Computed values

| formula | space group | case | functional | remark | 3D percolation barrier for vacancy-mediated F migration [eV] |
|---|---|---|---|---|---|
| PrCeF₆ | No. 150 | ion: F, by: vacancy, directions: 3 | r²SCAN (on a learned potential's structures, which DFT didn't relax again where its forces were small, with any size correction from that potential's own relaxations) | here with no correction for the supercell's size | 0.20 |